According to r2SCAN+rVV10, the etch step F2(g) → F (on a further Si) + F (on the site's neighbour Ge and a further Ge), with the surface's Ge-Ge parted (the first reaction of F2 near the Si-Ge back bond of (*Ge)2(*GeF)SiF) on (100)-oriented Si₀.₅Ge₀.₅ with a 2×1 surface whose dimer atoms each carry one F (at a site with one Si that starts bonded to F at 1.59, Ge at 2.38, Ge at 2.39 and Ge at 2.46 Å, 1.22 nm² cell) (remark: one random arrangement of the alloy) has a scissile F–F bond length in the transition-state geometry of 1.45 Å. According to r2SCAN+rVV10, one triplet O2 molecule in vitreous Zr₂Al₂O₇ (most stable site in a single supercell, center 2.23 Å from the nearest unperturbed host atom, shortest guest–host distance d(O–O) = 2.29 Å) (remark: not checked against measurements; a learned potential made the glass; bonds of the glass change; the search can miss sites where the gas takes an electron or reacts) has an E(host + dissolved gas) − E(host) − E(free gas) of 0.77 eV and a zero-point energy correction to the solution energy of 0.05 eV.